First-principles data

compound & space group & functional & remark & formation energy [eV per atom] \\
\hline
La5C & R-3m, #166 & PET-OMAD-S (machine-learned potential) & - & -0.04 \\
BaYCuSe3 & Cmcm, #63 & r2SCAN+SOC & doubtful: it includes the strain energy of another functional's geometry & -1.85 \\
Rb3In2I5 & C2/m, #12 & DFT-PBEsol & - & -1.20 \\
Zn5SSe2Te2 & R3m, #160 & PET-OMAD-S (machine-learned potential) & - & -0.32 \\
CdSnSSe & P-6m2 & DFT-HSE06 & - & -0.45 \\
ordered Si0.5Ge0.5S2 & I4_1/a, #88 & DFT (LDA) & - & -0.54 \\
Ga2Y3N5 & R3m & MACE-MPA-0 (machine-learned potential) & - & -0.93 \\
ordered Hf0.75Ti0.25C & P4/mmm, #123 & DFT-PBEsol & - & -0.94 \\
AsVO4 & I4_1/amd, #141 & rSCAN & doubtful: it includes the strain energy of another functional's geometry & -1.74 \\
Zr6AuSn & Pm-3, #200 & DFT (LDA) & - & -0.45 \\
InGa5ScN7 & R3m, #160 & PET-MAD-S 1.6 (machine-learned potential) & - & -0.71 \\
W3TiC2Si2 & P3m1, #156 & DFT-PBEsol & - & -0.28 \\
CsRbCdZn2O4 & Cm, #8 & r2SCAN+D4 & doubtful: it includes the strain energy of another functional's geometry & -1.45 \\
Y3SbTe2 & Immm, #71 & DFT (LDA) & - & -1.43 \\
thortveitite-type cadmium pyrovanadate & - & DFT-PBEsol & - & -2.01 \\
GePb3C3Sn & Cm, #8 & PET-OMat-S (machine-learned potential) & - & 1.11 \\
Si2CGe & P63mc & LDA+SOC & doubtful: it includes the strain energy of another functional's geometry & 0.35 \\
CuPSe & Pnma, #62 & PET-OMAD-S (machine-learned potential) & - & -0.15 \\
Ga4As2BiP & I-4 & DFT-HSE06 & - & -0.32 \\
Si3GeN4O2 & P1 & r2SCAN+D3(BJ)-ATM & - & -1.50 \\
Y3OsZn2 & P4/mmm, #123 & DFT-HSE06 & - & -0.35 \\
AgScO2 & P6_3/mmc, #194 & BEEF-vdW & - & -2.35 \\
LaCuN & P4_2/mmc, #131 & optB88-vdW & doubtful: it includes the strain energy of another functional's geometry & -0.77 \\
La5YAu4In2 & I4mm, #107 & DFT-PBEsol & - & -0.68 \\
CoPdAgIn & Pmmm, #47 & MACE-MPA-0 (machine-learned potential) & - & 0.01 \\
TaZrN2 & P-62m, #189 & DFT (LDA) & - & -1.63 \\
Mg2HgZn2Te5 & R3m, #160 & DFT-PBEsol & - & -0.50 \\
Sc2AgZn & P4/mmm, #123 & DFT-r2SCAN & - & -0.36 \\
MoPt2 & I4/mmm & TPSS & doubtful: it includes the strain energy of another functional's geometry & -0.21 \\
SrRhZn & P-6m2, #187 & PET-OMat-S (machine-learned potential) & - & -0.33 \\
Hf5NbPd2 & I4/mmm & DFT-PBEsol & - & -0.35 \\
LuLiSSe & R-3m & DFT-r2SCAN & - & -1.89 \\